Calculated properties

crystal; symmetry; method; heat of formation [eV/atom]; observed
marcasite-type OsP2; Pnnm; LAK; -0.5; formation enthalpy = -31.5 kcal/mol (298 K)
Ga1 P1; -; MS2; -0.4; formation enthalpy = -103.8 kJ/mol (from red phosphorus)